Simulation summary

With GGA-PBEsol, we obtain for the (110) surface of ZnGeN2 [I-42d] (4.8 Å film) an ionization potential of 5.85 eV.
With DFT-LDA, we obtain for In8Te4Se3S [No. 6] a calculated gap between filled and empty levels of 0.171 eV.
Calculations on Sr2Pb2Sb2O [No. 107] with r²SCAN yield a hole mass (harmonic mean over directions) of 0.139 m_e.
With r²SCAN, we obtain for the (11-20) facet of La2PtSe [No. 194] (8.2 Å thin film) a mean distance to the nearest neighbour of 2.879 Å, a distance between the film's outermost nuclei of 6.415 Å and a shortest distance between two atoms of 2.816 Å.
Calculations on V_Ge⁰ (6-fold site) in Pt2NiGe4 [No. 166] (28-atom simulation cell, with respect to the elemental phases) with r2SCAN+rVV10 yield a formation energy of 1.78 eV.
With GGA-PBEsol, we obtain for La substituting for Eu in EuFe2Si2 [I4/mmm] (1 in 5) a substitution energy of -0.26 eV.
Calculations on the (0 1 0) facet of CoCuInBi [No. 26] (5.5 Å thin film) with HSE yield a net magnetic moment of 0.44 μB per atom.
Calculations on Ag_Ti⁰ in K2Ag2TiS4 [No. 21] (36-atom simulation cell, with respect to the elemental phases) with r2SCAN+rVV10 (remark: doubtful: it includes the strain energy of another functional's geometry) yield a formation energy of 6.96 eV.